DFT results

formula, system, method, remark, stable charge across the gap of GaN [e]
Mg on Ga's site with added H near the interface of pseudomorphic Al0.25Ga0.75N on GaN(0001), "4.0 Å into the Al0.25Ga0.75N from interface 1, the Ga face, (0001), of GaN against Al0.25Ga0.75N", HSE06, one site in one model; shallow levels aren't counted, 0.00